tetragonal W$_2$MoAl (P4$_2$/mmc) | EAM (force field) | bulk elastic modulus 271 GPa